DFT results

When Hg3ZnSTe3 in R3m is calculated with DFT (LDA), the incompressibility is 51 GPa. We ran HSE06+D3(BJ) on Ga6Se5S in Cm and found that its incompressibility is 38 GPa.